Calculated properties

r2SCAN predicts that Ba₂IrO₄ (I4/mmm, tetragonal) (element: H) has a mean binding energy of H in the voids of 0.54 eV and a swelling on filling with H of 15.2 %.